With r2SCAN, we obtain for NaEuO(SO4) [Cmme] an E_f of -2.2 eV/atom.

With r2SCAN, we obtain for Fe3V3O8 [R-3m] an E_f of -2.1 eV/atom.

With r2SCAN+U, we obtain for AuVF7 [P1] an E_f of -2.2 eV/atom.

With r2SCAN, we obtain for CdAl2ThO6 [R32] a mean atomic volume of 10 Å³ per atom.